Relaxed structures from a DFT study of the reaction SiH4* + F* → SiH3* + HF* on Si-terminated TaSi2(10-12) precovered with 15.7 F per nm²

They can include metastable forms and reference structures, such as a clean host or a free molecule. Learned potentials proposed many of the starting structures, and made any amorphous part.

A slab (F24Si60Ta27), relaxed in rev-vdW-DF2 with the first 45 atoms held:
111
Lattice="14.3049 0 0 -4.6427 10.6756 0 0 0 25" pbc="T T F"
Si 10.787 1.638 6
Si 6.519 2.264 6.038
Si -0.298 5.197 6
Si 9.74 5.822 6.038
Si 2.923 8.755 6
Si -1.344 9.381 6.038
Si 13.721 0.529 6.488
Si 2.636 4.087 6.488
Si 5.857 7.646 6.488
Ta 8.317 0.564 6.88
Si 4.068 1.101 6.86
Ta 11.538 4.123 6.88
Si 7.289 4.66 6.86
Ta 0.454 7.681 6.88
Si 10.509 8.218 6.86
Ta 0.257 3.004 7.31
Ta 3.478 6.563 7.31
Ta 6.698 10.121 7.31
Ta 1.67 0.107 7.74
Ta 4.891 3.665 7.74
Ta 8.112 7.224 7.74
Si 9.069 3.049 7.759
Si -2.015 6.607 7.759
Si 1.205 10.166 7.759
Si 12.182 1.921 8.132
Si 1.098 5.48 8.132
Si 4.319 9.038 8.132
Si 6.761 2.045 8.581
Si 2.493 2.671 8.62
Si 9.981 5.604 8.581
Si 5.714 6.229 8.62
Si -1.103 9.162 8.581
Si 8.935 9.788 8.62
Si 9.695 0.936 9.069
Si -1.389 4.494 9.069
Si 1.831 8.053 9.069
Si 0.042 1.508 9.442
Si 3.263 5.067 9.442
Si 6.483 8.625 9.442
Ta 4.291 0.971 9.461
Ta 7.512 4.53 9.461
Ta 10.733 8.088 9.461
Ta 10.536 3.411 9.891
Ta -0.548 6.97 9.891
Ta 2.672 10.528 9.891
Ta 11.928 0.512 10.271
Ta 0.845 4.091 10.316
Si 8.265 7.019 10.339
Ta 4.082 7.644 10.317
Si 5.05 3.464 10.36
Si -2.812 10.578 10.356
Si 8.177 2.327 10.674
Si 11.387 5.897 10.747
Si 0.297 9.458 10.68
Si 2.742 2.485 11.193
Si 5.961 6.041 11.24
Si 9.176 9.62 11.172
Si 4.92 10.217 11.234
Si 12.792 3.134 11.283
Si 1.686 6.635 11.271
Si 8.901 4.971 11.644
Si -2.205 8.494 11.616
Si 5.687 1.379 11.658
Ta 6.771 8.514 11.929
Ta 0.321 1.415 11.973
Ta 3.54 4.934 11.988
Si 10.35 1.928 12.08
Si -0.755 5.467 12.147
Si 2.437 8.979 12.083
Ta 3.383 0.217 12.4
Ta 6.641 3.783 12.414
Ta 9.816 7.39 12.422
Ta 7.928 0.916 12.838
Ta 0.021 8.063 12.812
Ta 11.083 4.462 12.919
Si 12.371 0.844 12.978
Si 4.514 7.966 13.001
Si 1.287 4.593 13.192
F 0.813 2.985 13.64
Si 8.938 3.265 13.648
F 7.218 9.986 13.572
F 4.008 6.449 13.678
Si 1.087 10.382 13.684
Si 7.675 6.873 13.843
Si 4.049 3.398 14.004
Si 0.786 0.035 14.058
F 3.542 1.778 14.066
F 6.929 5.356 14.1
F 9.761 9.183 14.123
F 5.688 3.054 14.344
F -2.26 10.197 14.342
F -1.436 7.712 14.5
Si -3.036 7.094 14.556
F 1.059 7.36 14.622
Si 4.068 9.771 14.586
F 11.991 1.353 14.767
F 8.551 2.037 14.81
Si 11.891 3.086 15.024
F 11.701 5.562 15.018
F 5.467 0.034 15.254
Si 1.151 5.798 15.27
F 7.47 7.422 15.341
F 0.456 0.592 15.515
F 3.612 3.778 15.495
F 5.34 10.053 15.526
F 3.055 9.03 15.607
F -0.953 3.275 15.653
F 10.861 7.706 15.972
F -0.116 5.776 16.221
F 2.414 5.972 16.205
F 10.931 3.05 16.304
